DFT results

According to PBEsol, Ta2FeB2 in P4/mbm has a resistivity at 300 K of 34.0 μΩ cm.

At the PBEsol level, MnTh2N3 in Immm shows a resistivity at 300 K of 46.0 μΩ cm.

According to PBEsol, InNiGd in P6̄2m, no. 189 has a resistivity at 300 K of 50.0 μΩ cm.

According to r2SCAN, NiYGe in Pnma, no. 62 has a resistivity at 300 K of 39.0 μΩ cm.

At the PBEsol with spin–orbit coupling level, ZnPt₃Ca₂ in R3̄m, no. 166 shows a resistivity at 300 K of 18.0 μΩ cm.

According to r2SCAN, Zn₃Pr in Pnma, no. 62 has a resistivity at 300 K of 91.0 μΩ cm.

At the r2SCAN level, L12 Al₃Hf shows a resistivity at 300 K of 8.2 μΩ cm. Experimentally, Al3Hf (I4/mmm) has a resistivity of 16.8 μΩ cm (293 K).

At the r2SCAN level, Cu₄RuY₅ in P4/mmm, no. 123 shows a resistivity at 300 K of 26.0 μΩ cm.